formula & system & method & remark & electron affinity [eV] \\
\hline
HfSn3S8 & isolated sheet & PBE & - & 5.78 \\
ScSb3Se2Te4 & sheet, +2.4% uniaxial strain in its plane, at right angles to a shortest lattice vector & PBE & doubtful & 4.14 \\
WAsBr & sheet, +0.5% biaxial strain in its plane & rev-vdW-DF2 & doubtful & 5.00 \\
MgPbO2 & isolated sheet, -1.5% equibiaxial in-plane strain & PBEsol & doubtful & 1.46 \\
GeSe & isolated sheet, -2% in-plane uniaxial strain perpendicular to the shortest lattice vector & PBE & - & 3.39 \\
InS & isolated sheet, -0.75% equibiaxial in-plane strain & PBEsol & - & 4.41 \\
Bi2Al2As3Cl3 & sheet & r²SCAN & doubtful & 4.19 \\
SnPtS4 & sheet, +2% biaxial strain in its plane & PW91 & - & 4.99 \\
CdF2 & isolated sheet & PBE & - & 4.92 \\
HfTiS4 & isolated sheet & r²SCAN & - & 5.68 \\
H4MgCdO4 & isolated sheet, +2% equibiaxial in-plane strain & PBE & - & 1.48 \\
In3AlGa2Se6 & isolated sheet, +4.8% equibiaxial in-plane strain & PW91 & doubtful & 4.68 \\